Calculated properties

## ZrGe2 on InAlP2(110)
r2SCAN with HSE06 band edges results
remark: this method failed a lab check: a barrier's change between two contacts on one III–V crystal; this method failed a lab check: a barrier's change between two nitrides or other such compounds on Si or Ge
barrier height ΦBn: 0.838 eV
barrier height ΦBp: 1.39 eV

## cubic TiRu(111) grown on monoclinic AlGa3N4(010) [wurtzite (11-20)]
r2SCAN+rVV10 results
shortest nearest-neighbor distance across the interface: 1.90 Å
interfacial dipole: -0.878 eV

## face-centered cubic Al(100) grown on monoclinic Y2Si2O7(110)
r2SCAN+rVV10 results
remark: this method failed a lab check: work of separation
ideal work of separation (W_sep): 0.826 J/m2

## Cr(110)/La-terminated La2SiO5(010) (X1 oxyorthosilicate type)
r2SCAN+rVV10 results
remark: this method failed a lab check: a work of adhesion's change between two substrates
separation work: 1.37 J/m2
min(W_sep, 2γ_metal): 1.37 J/m2
angle of contact: 124 °

## TiSi2(001) (Cmcm) grown on orthorhombic P(010)
r2SCAN+rVV10 results
remark: this method failed a lab check: work of separation
ideal work of separation (W_sep): 0.689 J/m2

## Fm-3m ErAs(100) on Fm-3m CaSe(100)
r2SCAN+rVV10 results
shortest nearest-neighbor distance across the interface: 2.91 Å
interfacial dipole: 0.895 eV

## orthorhombic Ba2ZnSb2(110) on a rhombohedral YOF(01-12) substrate
r2SCAN+rVV10 with HSE06 band edges results
valence band discontinuity ΔEv (positive if higher in Ba2ZnSb2): 5.24 eV
conduction band discontinuity ΔEc (positive if higher in Ba2ZnSb2): -0.805 eV

## orthorhombic RuAs2(001) on a cubic Ge(110) substrate, fit 3
r2SCAN+rVV10 with HSE06 band edges results
valence band discontinuity ΔEv (positive if higher in RuAs2): -0.590 eV
conduction band discontinuity ΔEc (positive if higher in RuAs2): -0.262 eV

## tetragonal Nb5Te4(100) contact to tetragonal La2O2Te(103)
r2SCAN+rVV10 with HSE06 band edges results
remark: this method failed a lab check: a barrier's change between two metals on one substrate
barrier height ΦBn: 2.16 eV
barrier height ΦBp: 0.462 eV

## tetragonal FeNi(100) contact to cubic Mg2Sn(110), fit 2
r2SCAN+rVV10 with HSE06 band edges results
remark: this method failed a lab check: a barrier's change between two metals on one substrate
barrier height ΦBn: 0.0973 eV
barrier height ΦBp: -0.0563 eV

## Mo3Hf on top of a-HfO2
r2SCAN with HSE06 band edges results
remark: a learned potential made the glass; doubtful
barrier height ΦBp: 4.17 eV

## face-centered cubic Al(111) contact to hexagonal MgTe(11-20)
r2SCAN+rVV10 with HSE06 band edges results
remark: this method failed a lab check: a barrier's change between two metals on one substrate
barrier height ΦBn: 1.47 eV
barrier height ΦBp: 1.64 eV